## Sc8Ru2Au [Imm2]
r2SCAN results
N(EF): 0.71 per eV per atom

## Sc3Hf2Zr3 [Immm]
r2SCAN results
N(EF): 1.50 per eV per atom